Simulation summary

* IrPt2Pd2Ni3Si4 [Pm]: SevenNet-0 (machine-learned potential) heat of formation -0.63 eV atom⁻¹
* Sc2AlN3 [Immm]: PBE heat of formation -1.65 eV atom⁻¹